DFT results

crystal & case & method & remark & result \\
\hline
Cu(111) on HfO$_2$(001) (baddeleyite structure) & - & r²SCAN+rVV10 & this method failed a lab check: a work of adhesion's change between two substrates & work of separation 1.06 J/m²; work of adhesion (at most twice the metal's surface energy) 1.06 J/m²; contact angle 115 degrees \\
crystalline TiZrN$_2$ gate on a-HfO$_2$ & - & r2SCAN meta-GGA & a learned potential made the glass; this method failed its lab check & effective work function 3.509 eV \\
Ga(010) on LiNbO$_3$(11$\bar{2}$0) (lithium niobate structure) & - & r²SCAN+rVV10 & - & spacing 1.69 Å \\
Ag(111) on CaMoO4(112) (scheelite structure) & - & r²SCAN+rVV10 & this method failed a lab check: a work of adhesion's change between two substrates & work of separation 0.53 J/m²; work of adhesion (at most twice the metal's surface energy) 0.53 J/m²; contact angle 125 degrees \\
Ta$_2$Se$_3$(10$\bar{1}$) (P2$_1$/m)/BaTiO$_3$(110) (P4mm) interface & - & r²SCAN+rVV10 & this method failed a lab check: work of separation & work of separation 0.71 J/m² \\
SnO(001) (P4/nmm)/GeSe(001) (Pnma) heterojunction & - & r²SCAN+rVV10 with HSE06 band edges & - & valence offset (film less substrate) 0.29 eV; conduction offset (film less substrate) -0.80 eV \\
In(101) (I4/mmm)/Sb$_2$Te$_2$Se(0001) (R$\bar{3}$m) interface & - & r²SCAN+rVV10 & - & shortest distance across 3.21 Å; interface dipole -0.26 eV \\
ZnPdF$_6$(01$\bar{1}$2) (R$\bar{3}$)/Ga$_2$O$_3$(01$\bar{1}$2) (R$\bar{3}$c) interface & - & r²SCAN+rVV10 & - & work of separation 1.01 J/m²; shortest distance across 1.88 Å; interface dipole 2.23 eV \\
Si$_3$Ge(110) (P$\bar{4}$m2) [diamond structure (100)]/Ge(100) (Fd$\bar{3}$m) heterojunction, lattice match 2 & - & r²SCAN+rVV10 with dielectric-dependent hybrid r²SCAN band edges & not checked against measurements & valence offset (film less substrate) -0.60 eV; conduction offset (film less substrate) -0.41 eV \\
P4/mcc NbTe4(100) on P-4m2 AlInAs2(100) [zincblende (110)] & - & r²SCAN+rVV10 with HSE06 band edges & this method failed a lab check: a barrier's change between two metals on one substrate & electron barrier 0.79 eV; hole barrier 0.60 eV \\
Ni2B on InAlAs2(001) & - & r²SCAN with HSE06 band edges & this method failed its lab check & electron barrier 0.66 eV; hole barrier 0.70 eV \\
S in place of As or P at the interface of In0.5Ga0.5As on InP(001) & 1.43×10¹⁴ per cm² & HSE06 hybrid DFT & - & energy relative to the main interface site (in place of P, in the interior of InP) 0.04 eV; energy relative to the main interface site (in place of P, in the fourth atomic layer of InP) 0.03 eV; energy relative to the main interface site (in place of P, in the second atomic layer of InP) 0.00 eV; energy relative to the main interface site (in place of As, in the interior of In0.5Ga0.5As) 0.06 eV \\
Na(110) on ZrSi$_2$(001) (C49 structure) & - & r²SCAN+rVV10 & this method failed its lab check & work of separation 1.06 J/m²; work of adhesion (at most twice the metal's surface energy) 0.53 J/m²; contact angle 0 degrees \\
Si(001)/Rh$_2$Si interface, with segregated W & - & r²SCAN with HSE06 band edges & this method failed its lab check & electron barrier 0.63 eV; hole barrier 0.49 eV \\
HfN(100) (Fm$\bar{3}$m)/PdSe(001) (P4$_2$/mbc) interface & - & r²SCAN+rVV10 & this method failed a lab check: work of separation & work of separation 2.34 J/m² \\
Te in place of As or P at the interface of In0.5Al0.5As on InP(001) & 1.43×10¹⁴ per cm² & HSE06 hybrid DFT & - & energy relative to the main interface site (in place of P, in the interior of InP) 0.01 eV; energy relative to the main interface site (in place of P, in the fourth atomic layer of InP) 0.00 eV; energy relative to the main interface site (in place of P, in the second atomic layer of InP) 0.00 eV; energy relative to the main interface site (in place of As, in the interior of In0.5Al0.5As) 0.08 eV \\
Pt$_3$Sn(111) on NiGe(011) (MnP structure) & - & r²SCAN+rVV10 & this method failed its lab check & work of separation 2.44 J/m²; work of adhesion (at most twice the metal's surface energy) 2.44 J/m²; contact angle 65 degrees \\
GaN(000$\bar{1}$)/Hf$_5$Sn$_3$ interface & - & r2SCAN meta-GGA & - & interface energy -0.42 J/m² \\
two-layer CrCl$_3$ (bulk space group 12) & - & r²SCAN+rVV10 & - & work of separation 0.196 J/m²; shear stiffness 9.7 GPa/nm; gap between the layers' outermost nuclei 3.106 Å \\
I-42d MgGeP2(110) on I-42d AgGaSe2(110) & - & r²SCAN+rVV10 with dielectric-dependent hybrid r²SCAN band edges & not checked against measurements & valence offset (film less substrate) -0.13 eV; conduction offset (film less substrate) 0.53 eV \\
Pm-3m TmAu(110) on I4/mcm Ta5Si3(110) & - & r²SCAN+rVV10 & - & work of separation 3.21 J/m²; shortest distance across 2.87 Å; contact potential -0.57 eV \\
β-Ga1.75Al0.25O3/β-In0.25Al0.75GaO3, strained to β-In0.25Al0.75GaO3 (001) & - & a dielectric-dependent hybrid+SOC & - & electron barrier from the first layer into the second 0.255 eV; calculated first layer's gap 5.229 eV; calculated second layer's gap 5.496 eV \\
BaNiO3(10-10)/Te(10-10) & - & r²SCAN+rVV10 & - & work of separation 0.37 J/m²; shortest distance across 2.48 Å; interface dipole -0.97 eV \\
AlSb(110) (F$\bar{4}$3m)/AgGaTe$_2$(110) (I$\bar{4}$2d) heterojunction & - & HSE06 hybrid DFT & not checked against measurements & valence offset (film less substrate) 0.20 eV; conduction offset (film less substrate) 0.68 eV \\
YF$_3$(010) (Pnma)/AcCl$_3$(11$\bar{2}$0) (P6$_3$/m) interface & - & r²SCAN+rVV10 & - & work of separation 0.35 J/m²; shortest distance across 2.46 Å; interface dipole -0.54 eV \\
Gd on AlGaN2(10-10) & - & r²SCAN with HSE06 band edges & this method failed its lab check; 4f levels left out & electron barrier 0.75 eV; hole barrier 3.43 eV \\
CuAu(101) on SnO$_2$(101) (rutile structure) & - & r²SCAN+rVV10 & this method failed a lab check: a work of adhesion's change between two substrates & work of separation 1.38 J/m²; work of adhesion (at most twice the metal's surface energy) 1.38 J/m²; contact angle 91 degrees \\
PbZr0.25Sn0.75O3/BaZrO3 on BaSn0.75Ti0.25O3(001) & - & a dielectric-dependent hybrid+SOC & this method failed a lab check: barrier for electrons & electron barrier from the first layer into the second 0.803 eV \\
YbIn(110) (Pm$\bar{3}$m)/TaAs$_2$(100) (C2/m) interface & - & r²SCAN+rVV10 & - & work of separation 2.15 J/m²; shortest distance across 2.66 Å; contact potential -1.39 eV \\
P6/mmm BaAg5(0001) on R-3m SmSI(0001) & - & r²SCAN+rVV10 & this method failed a lab check: work of separation & work of separation 0.36 J/m² \\
C2/c Y2GeO5(10-1) on F-43m InSb(100) & - & r²SCAN+rVV10 with HSE06 band edges & - & valence offset (film less substrate) -3.93 eV; conduction offset (film less substrate) 1.84 eV \\
Al$_3$Ir gate on a-SiO$_2$ & - & r2SCAN meta-GGA & a learned potential made the glass & effective work function 3.890 eV; work function of the parted electrode 4.110 eV; unrelaxed work of separation 0.915 J/m² \\